We ran DD-PBE0 on HSE06 geometries on the H_i–Vac_N center in AlN (charge -1, spin 1/2, about C1 symmetry, nucleus: Al with 4 N at 1.87 to 1.89 Å, 3.08 Å from the atom with the most spin) (remark: the isotropic part lacks core polarization) and found that its a_iso(²⁷Al) is 20.1 MHz and its axial hyperfine coupling constant b of ²⁷Al with A∥ = a + 2b is 1.73 MHz.
When the N_O defect in θ-Al2O3 (space group C2/m) (charge +2, spin 1/2, on the O site with 3 Al at a mean 1.83 Å, about C1 symmetry, nucleus: Al with 4 O at 1.72 to 1.85 Å, 2.7 Å from the atom with the most spin) is calculated with HSE06 (remark: the isotropic part lacks core polarization), the a_iso(²⁷Al) is -4.14 MHz and the axial hyperfine coupling constant b of ²⁷Al with A∥ = a + 2b is 0.98 MHz.